Computed values

Compound & Space group & System & Theory & Remark & Result \\
\hline
surface-hydroxylated m-HfO$_2$($\bar{1}$11) (2.3 OH_t and 2.3 OH_br per nm²) & - & surface Hf atom (bonded to 6 O, and to C of the adsorbate; 1.6 Å below the adsorbate-free surface's top heavy atom) beside intact adsorbed (2,4-dimethylpentadienyl)(ethylcyclopentadienyl)ruthenium, coverage 0.76 × 10¹⁴ cm⁻² & r²SCAN on r²SCAN+rVV10 geometries & - & ground-state Bader charge of Hf 2.64 e; Bader charge on core-ionised Hf, counting the hole's positive charge 2.73 e \\
α-cristobalite SiO2(101) with 4.9 single silanols per nm² & - & Hf atom (in C9H23HfN2O; bonded to O and 2 N, and to 2 O of the surface) of the adsorbed product of the step O-Hf(NEtMe)3* + iPrOH → O-Hf(NEtMe)2(OiPr)* + HNEtMe (earlier: Hf(NEtMe)4 binds at O-H and loses NEtMe as HNEtMe), coverage 0.61 per nm² & r²SCAN on r²SCAN+rVV10 geometries & the product may have lower forms & ground-state Bader charge of Hf 2.48 e; Bader charge on core-ionised Hf, counting the hole's positive charge 2.54 e; increase in the adsorbate's Bader electron population with the core hole (an overestimate of the charge transfer) 0.21 \\
HfZrO$_4$ & Pc & (Si$_{Hf}$ + V$_{O}$) complex, ferroelectric orthorhombic phase with alternating (001) planes of Hf and Zr, q = +2, at the O site neighboring 2 Hf at 2.04–2.14 Å and 1 Zr at 2.17 Å & DFT-r2SCAN & - & Q_Hf (Bader, single atom at r = 3.0 Å from the defect centre) 2.61 e; Q_O (Bader, single atom at r = 3.0 Å from the defect centre) -1.31 e; Q_O (Bader, single atom at r = 3.1 Å from the defect centre) -1.36 e; mean QTAIM charge q(O) of 2 atoms 3.3 Å from the centre of the defect -1.30 e; mean QTAIM charge q(O) of 2 atoms 3.4 Å from the centre of the defect -1.35 e; Q_Zr (Bader, single atom at r = 3.7 Å from the defect centre) 2.69 e \\
InGaZnO$_4$ & P2/m & (Hf$_{In}$ + F$_{i}$) complex, Ga and Zn ordered in rows, charge 0, on the In site with 6 O at 2.17 to 2.23 Å, atom: Hf with 7 O at 2.12 to 2.31 Å and 1 F at 2.20 Å, part of the defect & DFT-r2SCAN & - & ground-state Bader charge of Hf 2.67 e \\
bare Si(100), with buckled dimers (p(2×2)) & - & Hf atom (in C9H17HfN2; bonded to 2 N and 5 C, and to 2 Si of the surface) of the adsorbed product of the step HfCp(NMe2)3 → Hf(C5H5)(NMe2)2* + NMe2*, coverage 0.85 per nm² & r²SCAN on r²SCAN+rVV10 geometries & the product may have lower forms & ground-state Bader charge of Hf 2.03 e \\
monoclinic HfO2(010) between W(110) electrodes & - & Hf atom (bonded to 6 O at 1.99 to 2.31 Å; 3.1 Å into the monoclinic HfO2(010) from the electrode's outer plane) in a stack & DFT-r2SCAN & one small model of the interface & ground-state Bader charge of Hf 2.59 e; electron gain Δn at the core-hole site (bands within ~1 eV of E$_F$) 0.42 \\
AlN(0001), with NH2 on three in four of the top Al atoms and NH3 on the rest & - & Hf atom (bonded to 4 Cl, and to 3 N of the surface) of intact adsorbed HfCl4, coverage 1.00 per nm² & r²SCAN on r²SCAN+rVV10 geometries & the slab has an unscreened polarization field & ground-state Bader charge of Hf 2.45 e; Bader charge on core-ionised Hf, counting the hole's positive charge 2.44 e; increase in the adsorbate's Bader electron population with the core hole (an overestimate of the charge transfer) 0.39 \\
Ti$_3$AlC(001)/m-HfO$_2$(001)/Ti$_3$AlC(001) MIM structure & - & Hf atom (bonded to 5 O at 1.98 to 2.25 Å; 2.7 Å into the monoclinic HfO2(001) from the electrode's outer plane) in a stack & DFT-r2SCAN & one small model of the interface; the stack's own moments are left out & ground-state Bader charge of Hf 2.35 e; electron gain Δn at the core-hole site (bands within ~1 eV of E$_F$) 0.72 \\